DFT results

orthorhombic MnFePdNiPt₄ (No. 38) / MACE-MPA-0 (machine-learned potential) / bulk modulus 214 GPa
orthorhombic HfZr₂CN₂(001) surface (No. 71), 9.8 Å thin film / SevenNet-l3i5 (machine-learned potential) / surface energy 1.71 J/m²